When Ca2CrOsO6 in R-3 is calculated with r2SCAN+U, the maximum magnetic moment on an individual atom is 2.28 Bohr magnetons, the magnetisation μ0M is 0.00 T and the magnetic energy difference ΔE = E_other − EFM (lowest-energy other order) is -173 meV per magnetic atom.
We ran r²SCAN on NbVCN in P-3m1 and found that its theoretical density is 7.09 g/cm^3, its energy relative to competing phases is 104 meV/atom, its cohesive energy per atom is 6.77 eV/atom and its density of states at the Fermi energy is 0.56 per eV per atom.